optB88-vdW//rev-vdW-DF2 gives CCH2CCHCHCC(a) → CCHCHCC(a) + CH2C(a) on the iridium (100) surface (remark: the same calculation in rev-vdW-DF2 missed its lab check; the barrier may be too low, as DFT didn't follow the whole path) an intrinsic activation energy of the surface step, from the adsorbed reactant of 1.11 eV. rev-vdW-DF2 gives the reaction chd* → cyclo[CH2CHCHCHCHCH]* + H* on Mo(110) precovered with 2.3 (EtCp) per nm² (1.75 nm² cell, chd: 1,3-cyclohexadiene) (remark: this method missed its lab check on clean surfaces' barriers) an intrinsic activation energy of the surface step, from the adsorbed reactant of 0.19 eV.